DFT results

We ran r2SCAN on Sr2Rh3ZnP4 in C222, no. 21 and found that its density is 6.00 g/cm³, its energy above competing phases is 151 meV/atom, its cohesive energy is 4.38 eV/atom and its states at Fermi level is 0.60 per eV per atom.

We ran r2SCAN on Na2Fe(SO4)2 in C2, no. 5 and found that its density is 3.04 g/cm³, its energy above competing phases is 66 meV/atom and its cohesive energy is 4.42 eV/atom.

We ran r2SCAN+rVV10 on cesium hexabromopalladate(IV) in I4/mmm, no. 139 and found that its density is 4.86 g/cm³, its energy above competing phases is 64 meV/atom and its cohesive energy is 2.78 eV/atom.

When MnVF6 in R-3, no. 148 is calculated with r2SCAN, the density is 3.55 g/cm³, the energy above competing phases is -18 meV/atom and the cohesive energy is 4.73 eV/atom.

When Ge2O3(SO4) in P1, no. 1 is calculated with r2SCAN+U, the density is 3.82 g/cm³.

When 12R-Ba4Mn3NbO12 is calculated with r2SCAN, the density is 6.25 g/cm³, the energy above competing phases is 2 meV/atom and the cohesive energy is 5.71 eV/atom.

When cubic calcium zirconate in Pm-3m, no. 221 is calculated with r2SCAN, the density is 4.28 g/cm³, the energy above competing phases is 198 meV/atom and the cohesive energy is 6.66 eV/atom. In experiments on CaZrO3 (perovskite type, Pnma), the density is 4.621 g/cm³ (X-ray cell volume).

When CsAu3O4 in Cmmm, no. 65 (no spin) is calculated with r2SCAN, the density is 7.18 g/cm³ and the cohesive energy is 3.22 eV/atom.

We ran vdW-DF3-opt2 on ScSiTe3 in R-3, no. 148 and found that its density is 5.07 g/cm³ and its energy above competing phases is -41 meV/atom.

We ran r2SCAN+U on NiFe3O6 in Cm and found that its density is 4.91 g/cm³ and its energy above competing phases is 119 meV/atom.

When cubic SrTcO3 is calculated with r2SCAN, the density is 6.24 g/cm³, the energy above competing phases is 10 meV/atom and the cohesive energy is 5.73 eV/atom.

We ran r2SCAN on lithium chloride in P63mc, no. 186 and found that its density is 1.72 g/cm³, its energy above competing phases is -2016 meV/atom and its cohesive energy is 3.51 eV/atom. Measurements on LiCl (NaCl type, Fm-3m) find a cohesive energy of 3.58 eV per atom. Measurements on LiCl (rock-salt, Fm-3m) find a density of 2.068 g/cm³ (298 K).

When CsFe2F6 in Fd-3m, no. 227 is calculated with r2SCAN, the density is 4.14 g/cm³, the cohesive energy is 4.43 eV/atom and the states at Fermi level is 0.45 per eV per atom.

When copper(I) hexafluoroantimonate in R-3, no. 148 is calculated with r2SCAN, the density is 4.17 g/cm³, the energy above competing phases is 58 meV/atom, the cohesive energy is 3.64 eV/atom and the states at Fermi level is 0.17 per eV per atom.

We ran r2SCAN+rVV10 on YCrS3 in Pnma, no. 62 and found that its density is 4.18 g/cm³ and its cohesive energy is 5.20 eV/atom.

We ran r2SCAN+rVV10 on LiTcO4·3H2O in P63mc and found that its density is 2.66 g/cm³, its energy above competing phases is -8 meV/atom and its cohesive energy is 4.18 eV/atom.

When Lu2RhIn8 in P4/mmm, no. 123 is calculated with r2SCAN, the density is 9.07 g/cm³, the energy above competing phases is -2 meV/atom, the cohesive energy is 3.48 eV/atom and the states at Fermi level is 0.38 per eV per atom.

We ran PBEsol on BaCu2O2 in I41/amd, no. 141 and found that its density is 6.14 g/cm³.

We ran r2SCAN on Zr2InH in I4/mcm, no. 140 and found that its density is 7.01 g/cm³, its energy above competing phases is -12 meV/atom, its cohesive energy is 4.52 eV/atom and its states at Fermi level is 0.41 per eV per atom.

When KAg3Cu2S3 in P63/mcm, no. 193 is calculated with r2SCAN+rVV10, the density is 5.54 g/cm³, the energy above competing phases is 29 meV/atom, the cohesive energy is 3.50 eV/atom and the states at Fermi level is 0.03 per eV per atom.

When V2OF5 in P1, no. 1 is calculated with r2SCAN+rVV10, the density is 3.70 g/cm³, the energy above competing phases is -4 meV/atom and the cohesive energy is 5.33 eV/atom.

When HfFe3Co8Al4 in Pm-3m, no. 221 is calculated with r2SCAN, the density is 8.07 g/cm³, the energy above competing phases is 36 meV/atom, the cohesive energy is 4.93 eV/atom and the states at Fermi level is 0.15 per eV per atom.

When V3NiPt2 in P4/mmm, no. 123 is calculated with r2SCAN, the density is 12.36 g/cm³, the energy above competing phases is 83 meV/atom, the cohesive energy is 5.46 eV/atom and the states at Fermi level is 0.87 per eV per atom.

When RbNaMn2P2 in P4/nmm, no. 129 is calculated with r2SCAN, the density is 3.55 g/cm³, the energy above competing phases is 2 meV/atom and the cohesive energy is 3.19 eV/atom.

When EuRhSb in Pnma, no. 62 is calculated with r2SCAN, the density is 9.23 g/cm³, the energy above competing phases is -27 meV/atom, the cohesive energy is 4.32 eV/atom and the states at Fermi level is 0.85 per eV per atom.

We ran PBE on Rb3MgH5 in I4/mcm, no. 140 and found that its density is 2.41 g/cm³, its energy above competing phases is 13 meV/atom and its cohesive energy is 1.89 eV/atom.

When Sr3Fe3O8 in Cmmm is calculated with r2SCAN, the density is 5.45 g/cm³, the energy above competing phases is 24 meV/atom, the cohesive energy is 5.34 eV/atom and the states at Fermi level is 0.11 per eV per atom.

We ran r2SCAN+rVV10 on tin(IV) fluoride in I4/mmm, no. 139 and found that its density is 5.11 g/cm³, its energy above competing phases is -539 meV/atom and its cohesive energy is 4.08 eV/atom. As measured, it has a density of 4.78 g/cm³ (tetragonal) and a cohesive energy of 3.69 eV per atom (heats of formation).

When LiBeAs in F-43m, no. 216 is calculated with r2SCAN, the density is 3.51 g/cm³, the energy above competing phases is 66 meV/atom and the cohesive energy is 3.26 eV/atom. In the lab, LiBeAs (ZrSiS type, P4/nmm) shows a density of 3.41 g/cm³ (single crystal).

When Sb2O3 in P321 is calculated with r2SCAN+rVV10, the density is 4.41 g/cm³ and the cohesive energy is 4.13 eV/atom. Experiment gives Sb2O3 (phase not stated) a density of 5.5 g/cm³ (specific gravity, commercial pigment or extender grade) and a cohesive energy of 4.14 eV per atom (heats of formation).

We ran r2SCAN on Cs2VAs2 in Ibam, no. 72 and found that its density is 4.25 g/cm³ and its cohesive energy is 3.03 eV/atom.

When Ni2Mn5O12 in R-3, no. 148 is calculated with PBE, the density is 5.48 g/cm³, the energy above competing phases is 27 meV/atom and the cohesive energy is 4.98 eV/atom.